{"compound": "Pb₅S₃Se₂", "space_group": "Immm, orthorhombic", "method": "DFT (r2SCAN)", "cell volume per atom [Å3/atom]": 27.8}
{"compound": "La3YN4", "space_group": "Pm-3m", "method": "DFT-PBEsol", "cell volume per atom [Å3/atom]": 17.2}
{"compound": "RbNaO₂", "space_group": "Pmmn, orthorhombic", "method": "MACE-MPA-0 (machine-learned potential)", "cell volume per atom [Å3/atom]": 18.4}
{"compound": "HfZrCN", "space_group": "R3m", "method": "SevenNet-0 (machine-learned potential)", "cell volume per atom [Å3/atom]": 12.5}
{"compound": "ZrFe6SiGe5", "space_group": "P-6m2", "method": "MACE-MPA-0 (machine-learned potential)", "cell volume per atom [Å3/atom]": 13.6}
{"compound": "CrTiHfN3", "space_group": "Imm2", "method": "DFT (r2SCAN)", "cell volume per atom [Å3/atom]": 10.2}
{"compound": "BaSr₃S₆", "space_group": "Imm2, orthorhombic", "method": "PET-OMat-S+D3(BJ) (machine-learned potential)", "cell volume per atom [Å3/atom]": 25.6}
{"compound": "NaCdGa₂", "space_group": "Fm3̄m, cubic", "method": "MACE-MPA-0 (machine-learned potential)", "cell volume per atom [Å3/atom]": 21.7}
{"compound": "NiCuAl", "space_group": "Imm2", "method": "PET-OMat-S (machine-learned potential)", "cell volume per atom [Å3/atom]": 12.1}
{"compound": "Janus SnSSe", "method": "PBE+D3(BJ)", "cell volume per atom [Å3/atom]": 24.0}
{"compound": "Ni₆PSn₂", "space_group": "P6̄2m, hexagonal", "method": "DFT-PBEsol", "cell volume per atom [Å3/atom]": 12.9}
{"compound": "BiSbSeTe₂", "space_group": "R3m, rhombohedral", "method": "PET-OMat-S+D3(BJ) (machine-learned potential)", "cell volume per atom [Å3/atom]": 30.6}